Calculations on diethyl sulfide adsorbed on a-SiO2 with a surface OH coverage of 4.1 per nm² (1.45 nm² surface unit cell, gas-phase pressure of 10 Pa) with transition-state theory on rev-vdW-DF2//r²SCAN+rVV10 (remark: not checked against measurements; one patch of a glass that a learned potential made; the slab has a lower form) yield a lg θeq for molecular adsorption at 250 °C, with no reactions considered of -3.5. With transition-state theory on optB88-vdW//r²SCAN+rVV10, we obtain for tetrakis(tert-butoxo)hafnium adsorbed on a full inhibitor layer of acetylacetone (enol) (bound by Hacac + OH* → C5H7O2* + H2O; 3.3 per nm²), less one molecule per cell, on a-HfO2 with a surface OH coverage of 6.7 per nm² (1.19 nm² surface unit cell, gas-phase pressure of 10 Pa) (remark: not checked against measurements; crowded by its periodic images; one patch of a glass that a learned potential made; with estimated vibrations) a lg θeq for molecular adsorption at 250 °C, with no reactions considered of -5.4. With transition-state theory on optB88-vdW//r²SCAN+rVV10, we obtain for H2O adsorbed on a full inhibitor layer of HCOOH (bound by HCOOH + NH2* → CHO2* + NH3; 4.3 per nm²) on a-Si3N4 with 4.3 NH2/nm² and 4.3 NH/nm² (1.16 nm² surface unit cell, gas-phase pressure of 10 Pa) (remark: r2SCAN+rVV10 missed its lab check on layers' densities and losses; one patch of a glass that a learned potential made; the slab has a lower form) a lg θeq for molecular adsorption at 250 °C, with no reactions considered of -7.1. Calculations on methoxytrimethylsilane adsorbed on a-Al2O3 with a surface OH coverage of 7.2 per nm² (1.11 nm² surface unit cell, gas-phase pressure of 10 Pa) with transition-state theory on optB88-vdW//r²SCAN+rVV10 (remark: not checked against measurements; one patch of a glass that a learned potential made; the slab has a lower form) yield a lg θeq for molecular adsorption at 250 °C, with no reactions considered of -3.7. Calculations on tricarbonyl(2,3-dimethylbutadiene)ruthenium adsorbed on a full inhibitor layer of butanethiol (bound by BuSH → C4H9S* + ½ H2; 5.7 per nm²) on bare Ru(0001) (1.57 nm² cell, gas at 10 Pa) with transition-state theory on rev-vdW-DF2//r²SCAN+rVV10 (remark: not checked against measurements; with estimated vibrations) yield a lg θeq for molecular adsorption at 250 °C, with no reactions considered of -11.6. Calculations on (cyclopentadienyl)tris(dimethylamido)hafnium adsorbed on a full inhibitor layer of acetylacetone (enol) (bound by Hacac → C5H7O2* + ½ H2; 2.7 per nm²), less one molecule per cell, on Cu(111) (clean surface) (1.48 nm² surface unit cell, gas-phase pressure of 10 Pa) with transition-state theory on r²SCAN+rVV10 (remark: not checked against measurements; with estimated vibrations) yield a lg θeq for molecular adsorption at 250 °C, with no reactions considered of -5.2. Calculations on (ethylcyclopentadienyl)(pyrrolyl)ruthenium adsorbed on Mo(110) (clean surface) (1.12 nm² surface unit cell, gas-phase pressure of 10 Pa) with transition-state theory on rev-vdW-DF2//r²SCAN+rVV10 (remark: this method missed its lab check on desorption; the adsorbed molecule has a nearly broken bond) yield a lg θeq for molecular adsorption at 250 °C, with no reactions considered of 0.0. With transition-state theory on optB88-vdW//r²SCAN+rVV10, we obtain for MoCl5 adsorbed on a full inhibitor layer of bis(dimethylamino)dimethylsilane (bound by SiMe2(NMe2)2 → SiC4H12N* + C2H6N*; 1.3 per nm²) on bare W(110) (1.48 nm² cell, gas at 10 Pa) (remark: not checked against measurements; the adsorbed precursor is ionized, so this holds only at about one per cell; with estimated vibrations) a lg θeq for molecular adsorption at 400 °C, with no reactions considered of -0.3. With transition-state theory on optB88-vdW//r²SCAN+rVV10, we obtain for HfCl4 adsorbed on a full inhibitor layer of butanethiol (bound by BuSH + OH* → C4H9S* + H2O; 3.0 per nm²), less one molecule per cell, on hydroxylated m-ZrO2(-111) with 4.5 bridging OH/nm² (1.33 nm² surface unit cell, gas-phase pressure of 10 Pa) (remark: not checked against measurements; with estimated vibrations) a lg θeq for molecular adsorption at 250 °C, with no reactions considered of 0.0. Calculations on bis(cyclopentadienyl)dimethylhafnium adsorbed on TiN(111) with θ(O) = 1 at the next N sites and θ(H) = 1/3 on top of the O (0.93 nm² surface unit cell, gas-phase pressure of 10 Pa) with transition-state theory on optB88-vdW//r²SCAN+rVV10 (remark: not checked against measurements) yield a lg θeq for molecular adsorption at 250 °C, with no reactions considered of -4.7.